DFT results

HSE06 predicts that rhombohedral Cu$_2$InBa in R3m (remark: without LO-TO splitting) has a highest zone-center phonon of 167 cm-1.
PET-OMat-S (machine-learned potential) gives tetragonal Ag$_4$Rh in I4/m a volume of 16.9 Å³/atom.
PET-MAD-S 1.6+D3(BJ) (machine-learned potential) gives Rb2HOBr in P21/m a volume of 25.5 Å³/atom.
r2SCAN predicts that rhombohedral PtF$_3$ (platinum trifluoride) in R$\bar{3}$c has a lowest optical phonon at the zone centre (negative if imaginary) of 107.4 cm⁻¹.
PBEsol gives Au2TlBiCl6 in R-3 a hole mass (harmonic mean over directions) of 1.748 m_e and a highest zone-centre vibration of the computed cell of 266.3 cm⁻¹.
r²SCAN+D3(BJ)+SOC predicts that rhombohedral Ga$_5$As$_3$Sb$_2$ in R3m has a volume of 24.8 Å³/atom.
WC gives tetragonal Mg$_2$SeS in P$\bar{4}$m2 ((4,4) superlattice) a volume of 25.0 Å³/atom.
r2SCAN predicts that rhombohedral Sn$_3$S in R$\bar{3}$c (remark: without LO-TO splitting) has a highest zone-center phonon of 143 cm-1.
HSE06 gives monoclinic PbB$_2$SO$_2$F$_2$ in Cm a calculated band gap of 4.01 eV.
HSE12s predicts that tetragonal HgTa$_8$ in I4/mmm has a volume of 18.3 Å³/atom.
SCAN+rVV10 gives orthorhombic PdRb$_2$S$_2$ in Immm a volume of 25.8 Å³/atom.
PBEsol predicts that tetragonal Tl$_2$Zn$_5$S$_8$ in I$\bar{4}$m2 (remark: without LO-TO splitting) has a highest zone-center phonon of 319 cm-1.
r2SCAN predicts that tetragonal GaIn in P4/mmm (remark: doubtful) has a mean Fermi velocity of 15.38 10⁵ m/s.
BEEF-vdW predicts that 1T-silicon ditelluride (-1% strain applied along the [11$\bar{2}$0] axis) has a volume of 29.3 Å³/atom.
PBEsol gives triclinic CsSiS$_3$ in P$\bar{1}$ (-1.5% strain applied along the [100] axis) an energy relative to the unstrained cell of 1.484 meV/atom and a uniaxial stress, positive in tension of -1.155 GPa.
HSE06 predicts that triclinic Zn$_2$CuAs$_2$O$_8$ in P$\bar{1}$ has a magnetic moment of 0.08 μB/atom.
r2SCAN gives rhombohedral Sn$_2$ScLiO$_6$ in R3 (-1.2% strain applied along the [0001] axis) an energy relative to the unstrained cell of 1.014 meV/atom and a uniaxial stress, positive in tension of -2.344 GPa.
PBEsol predicts that HfO2 in Pmn21 (+2.25% shear strain between [100] and [010]) has an energy relative to the unstrained cell of 1.602 meV/atom and a shear stress of 2.061 GPa.
PET-OMat-S (machine-learned potential) gives orthorhombic Al$_3$Ni$_2$Pt$_2$Co$_4$Si in Fmm2 a shear modulus (Hill average) of 25.42 GPa, a Young's modulus (Hill average) of 71.99 GPa, a highest zone-centre vibration of the computed cell of 412.9 cm⁻¹, an energy of mixing from Co2PtNiSi2 and Co2PtNiAl2 in the P-4m2 structure of -8.765 meV/atom, a Poisson's ratio (Hill average) of 0.416 and a longitudinal speed of sound in a polycrystal of 4.587 km/s.
vdW-DF-cx predicts that Mo2TiS5Se in Cm (on the lattice of Hf2TiS5Se) has a density of states within about 0.2 eV of the Fermi level of 0.459 states/eV per atom.
PBEsol predicts that tetragonal Al$_3$CuFe$_2$ in P4/mmm (-0.75% strain applied along the [110] axis) has a lattice constant a of 2.888 Å, a lattice constant c of 8.508 Å, a density of 5.995 g/cm³, a mean distance to the nearest neighbour of 2.444 Å, a shortest distance from Al to its first shell of neighbours of 2.407 Å and a longest distance from Al to its first shell of neighbours of 3.086 Å.
PBEsol gives monoclinic RbCs$_3$Te$_4$ in Pm a formation energy of -0.86 eV/atom.
PBEsol gives orthorhombic Ru$_5$Ti$_2$W in Fmm2 (fixed WMo$_2$Ru$_5$ cell) (remark: doubtful) a resistivity at 300 K of 103.3 μΩ cm.
GW (G₀W₀@HSE06) predicts that triclinic CuSeO$_3$ (copper selenite) in P$\bar{1}$ (pressurized to 2 GPa) (remark: not the ground state) has a calculated band gap of 4.64 eV. When CuSeO3 (phase not stated) at ambient pressure is measured, the band gap is 3.9 eV.